Simulation summary

Within PBEsol, S substituting for F in a sheet of AcFBrI (1 in 9) (remark: doubtful) is found to have an electron affinity of 5.70 eV.